Calculated properties

## CoSbO4 (I-4m2), -0.8% biaxial strain in the (100) plane
PBE results
V/N: 11.8 Å3/atom